| Compound | Functional | Remark | Nearest-neighbour distance to S at the saddle point for the most facile hop [angstrom] | Perpendicular height at the transition state for the most favourable hop, referenced to the clean surface's highest atom [angstrom] | net atomic charge from Bader analysis at the saddle of the easiest hop [e] | Absolute Hirshfeld spin moment of the adatom at the saddle point of the easiest hop [μ_B] |
|---|---|---|---|---|---|---|
| single Mn adatom on 1.5%-biaxially-tensile-strained monolayer WS<sub>2</sub> | r2SCAN+rVV10 | functionals disagree on its spin | 2.57 | 2.03 | 0.61 | 5.30 |